DFT (PBEsol) predicts that a kink in the step along [1-11] on the (110) surface of Mo in Im-3m (unreconstructed, from the vicinal (13 11 -4) surface with kinks 9.0 Å apart and terraces 9.2 Å wide) has a kink relaxation energy (unrelaxed minus relaxed) of 164 meV and an additional missing neighbours per kink compared with the unkinked step (within 3.25 Å) of 1.33.